hexagonal strontium nickelate (space group P6₃mc) was studied in r2SCAN+U, where its electron DOS effective mass equals 6.3 m₀, its effective DOS N_c (T = 300 K) equals 4e+20 per cm³, its energy separation to the next conduction band equals 0.00 eV, its m_h equals 1.9 m₀, its hole DOS mass m_dh equals 1.9 m₀ and its valence-band effective DOS at 300 K equals 6.7e+19 per cm³.
Within r2SCAN+rVV10, monoclinic C₄H₄BrN₂O₃Rb (space group P2₁/c) is found to have a conduction-band effective mass along b of 3.2 m₀ and an effective mass m_n* for electrons 5° away from the c axis of 20 m₀.